First-principles data

ordered Hf0.5Zr0.5W2 in #216, Cr-on-W substitution, 1/16 substitution
functional: PBEsol
density of states N(E) averaged over approximately EF ± 0.4 eV: 0.503 states/eV per atom